* RaSrMg2S4 [Cm]: r2SCAN+rVV10 low-frequency dielectric constant 11.5
* 4H-PbI2 [P63mc]: r2SCAN+rVV10 low-frequency dielectric constant 16.2 [experiment: PbI2 (P-3m1): static permittivity 20.8 (at 0.5 to 1 MHz)]
* Ba4O12SnW2 [R-3m]: PBEsol low-frequency dielectric constant 26.1
* SrHgO2 [R-3m]: HSE06 low-frequency dielectric constant 6.8